CsCuCoS2 in I-4m2, no. 119, +4.5% uniaxial strain along [001] by PBEsol → N(E) within ~0.2 eV of EF 0.843 states/eV per atom, electron spin polarization in an energy window around EF -55.21 %, maximum atom-resolved spin moment 1.864 μ_B, energy relative to the unstrained structure 6.140 meV atom⁻¹, σ_uniaxial (tensile > 0) 2.312 GPa
ordered Hf0.5Zr0.5CoZn in Amm2, no. 38, +3% shear strain between [010] and [100] by LDA → N(E) within ~0.2 eV of EF 0.568 states/eV per atom
Mg7Sn in Fm-3m, no. 225, +2% biaxial strain in the (001) plane by HSE06 → N(E) within ~0.2 eV of EF 0.306 states/eV per atom
VAu3 in I4/mmm by PBEsol (remark: not the ground state) → N(E) within ~0.2 eV of EF 1.094 states/eV per atom, average vF 2.147 10⁵ m/s, electron spin polarization in an energy window around EF 56.07 %, shear modulus (VRH average) 45.70 GPa, E_Hill 125.6 GPa, elastic stiffness constant C11 208.7 GPa
TiTa2S2Se4 in P3m1, no. 156 by rev-vdW-DF2 → N(E) within ~0.2 eV of EF 0.763 states/eV per atom
WCo2Ni in P4/mmm, no. 123, -1.2% uniaxial strain along [001] by r2SCAN (remark: doubtful: the average over energy may be far from the value at the Fermi level itself, and can even change the other way) → N(E) within ~0.2 eV of EF 0.486 states/eV per atom
In3Al2N3As2 in Cm, no. 8 by WC → N(E) within ~0.2 eV of EF 0.072 states/eV per atom
La5YSe4 in I4/m, no. 87 by PBEsol → N(E) within ~0.2 eV of EF 0.988 states/eV per atom
Ba2IrRhBi2F2 in P-4m2, no. 115 by HSE06 → N(E) within ~0.2 eV of EF 0.332 states/eV per atom
Mo2Sb3 in R-3c, no. 167 by HSE06 → N(E) within ~0.2 eV of EF 0.768 states/eV per atom
HfCuIr2Co2Al2 in P-4m2, +3% biaxial strain in the (001) plane by vdW-DF3-opt2 → N(E) within ~0.2 eV of EF 0.422 states/eV per atom
In3Ag2Co2Sb3 in P3m1, no. 156 by optPBE-vdW → N(E) within ~0.2 eV of EF 0.589 states/eV per atom
Lu3O in P63/mcm, no. 193, +0.8% biaxial strain in the (10-10) plane by r2SCAN → N(E) within ~0.2 eV of EF 0.832 states/eV per atom, energy relative to the unstrained structure 1.224 meV atom⁻¹, mean in-plane stress σ∥ (positive = tensile) 1.154 GPa
Pt2Cu3Al5 in P4/mmm by PBEsol → N(E) within ~0.2 eV of EF 0.271 states/eV per atom
ScPd6Bi in P4/mmm, no. 123 by PBEsol → N(E) within ~0.2 eV of EF 0.293 states/eV per atom
Cs2TaI6 in P-3m1, no. 164 by rSCAN → N(E) within ~0.2 eV of EF 1.024 states/eV per atom